First-principles data

| Crystal | Symmetry | System | Method | Remark | Result |
|---|---|---|---|---|---|
| O on B's site beside a vacancy of N in free-standing monolayer h-BN | - | - | rev-vdW-DF2 | - | most stable charge with Fermi level in mid gap 0.00 e |
| HfO2:Ba (Pca2₁, 3.12% cation-site substitution, 1.56% of O sites vacant for charge balance) | - | (111) film, -2% epitaxial strain, one Hf31BaO63 SQS supercell | DFT-r2SCAN | not checked against measurements | theoretical band gap (counting any defect levels) 4.47 eV |
| Ru_3 on clean Ge(100)-p(2×2) with buckled dimers | - | best structure found, including reacted configurations | r2SCAN+rVV10 | may include a change of the surface itself; an atom lies within the surface; it reacts with the surface, and a lower structure may well be missing | shortest Ru-Ru distance within the cluster 3.10 Å; shortest distance to a surface Ge atom 2.33 Å; net Bader charge on the cluster -1.15 e; net Hirshfeld spin moment on the cluster 0.0 μB; adhesion energy against the free cluster frozen in this shape (positive if bound) 15.51 eV |
| bare, unpassivated (001) surface of the C54 polymorph of TiSi2 | - | Br atom (bonded to H, and to Ti of the surface) of intact adsorbed HBr, surface concentration Γ = 0.64 nm⁻² | r2SCAN ΔSCF on r2SCAN+rVV10 geometries | its lab check passed, but had no case like this; the thin slab distorts; the surface is metastable, as it has a lower form; at best metastable, as a reacted form is lower | core-level Br 3d5/2 binding energy (from the Fermi level, calibrated to one measured line) 71.14 eV |
| gallium nitride GaN | - | beryllium on the gallium site, charge state -1, free-carrier scattering neglected, defect concentration 1 × 10²⁰ cm⁻³, T = 300 K, RTA | r2SCAN + T-matrix and Boltzmann transport | this method missed its lab check on dopants that give free carriers; the defect's scattering is probably a little low | phonon frequency (below which 50% of the heat is carried) 2.5 THz; phonon mean free path (below which 50% of the heat is carried) 700 nm |
| bare (110) face of RuAl | - | surface Ru atom (bonded to 6 Al and 4 Ru, and to C of the adsorbate; 0.1 Å above the adsorbate-free surface's top heavy atom; one of 2 alike) beside reacted ZnMe2 (split into CH3Zn (on Ru) and CH3 (on Al and Ru)), surface concentration Γ = 1.00 nm⁻² | RPBE ΔSCF on r2SCAN+rVV10 geometries | its lab check passed, but had no case like this; other products may be lower | core-level Ru 3d5/2 binding-energy shift (relative to the substrate's own line) 0.09 eV |
| indium gallium zinc oxide InGaZnO4 | P2/m | complex of the hydrogen interstitial and the gallium vacancy, ordered cations, spin moment of 1 μB in the +1 charge state and 0 μB in the 0 charge state | DFT-r2SCAN | one charge is never the lowest (negative U); the spin is unsure; this method missed its lab check | transition level above valence band (+1/0) 0.48 eV; transition level below conduction band (+1/0) 1.32 eV |
| Cu2Al3 intermetallic | P-3m1 | carbon interstitial | LAK + defect scattering theory | not checked against measurements | residual resistivity in the dilute limit (averaged over directions) 30.3 μΩ cm per at.% |
| Al,Nb-codoped polar orthorhombic ZrO2 (Pca2₁) with 12.5% Al and 12.5% Nb on the cation sites | - | relaxed lattice parameters and positions (zero stress), one Zr24Al4Nb4O64 SQS, no configurational averaging | r2SCAN+rVV10 | - | effective coordination number of O 3.0; mean bond length of O 2.077 Å |
| amorphous Si3N4 with 4.3 F and 4.3 NH per nm² | - | etch step (*N)SiF3 + H(g) → *N• + SiHF3(g) (H• breaking the last Si-N back bond, from the Si side; once the site has reacted with 2 HF), at a site with one Si that starts bonded to F at 1.57, F at 1.58, F at 1.58 and N at 1.67 Å, whose 1.67 Å bond breaks, 1.16 nm² cell | r2SCAN+rVV10 | one patch of a glass that a learned potential made; one site of one small amorphous model; the surface is metastable, as it has a lower form | zero-point correction to the adsorption energy before reaction 0.02 eV |
| Rh | Fm-3m | freestanding 0.67 nm (110) film, 5 atomic layers thick, top surface covered by an ordered chlorine overlayer at 9.8 atoms nm⁻² | PBEsol on rescaled r2SCAN geometries | functionals differ widely on its moments | largest atomic magnetic moment 0.00 μB |
| hafnium zirconium oxide HfZrO4 | Pc | germanium on the hafnium site, polar orthorhombic phase, Hf and Zr in alternate (001) planes, charge -1, spin 1/2, about C1 symmetry, nucleus: O with 1 Ge at 1.93 Å, 1 Hf at 2.07 Å and 1 Zr at 2.19 Å, 1.93 Å from the atom with the most spin | DFT-HSE06 | this charge is never the stable one | net p spin on the atom (in its PAW sphere) 0.057 electrons |
| reaction Mo(PhEt)2* + O* → Mo(PhEt)* + cyclo[C(CH2CH3)(O)CHCHCHCHCH]* on Mo(110) | - | PhEt: ethylbenzene | optB88-vdW//rev-vdW-DF2 | this method puts whole depositions too far uphill | reaction energy (each species adsorbed separately) -1.36 eV |
| molybdenum silicide MoSi2 | I4/mmm | slip by 1/2[1-11] on the (110) plane, glide-plane interlayer distance 2.25 Å, biaxially stretched by 2% parallel to the slip plane | DFT-r2SCAN | - | slip vector length 4.608 Å |
| wurtzite AlN | P63mc | K on Al's site, charge -2 | DFT-r2SCAN | - | displacement of K from the lattice site 0.17 Å |
| Cu lattice-matched in-plane to an Ag(110) substrate | - | - | rev-vdW-DF2 | the same calculation in r2SCAN+rVV10 missed its lab check on wetting; two layers have merged into one denser, buckled layer | energy per atom to add monolayer 2 from the unstrained bulk metal 0.29 eV; energy per atom to add monolayer 3 from the unstrained bulk metal -0.03 eV |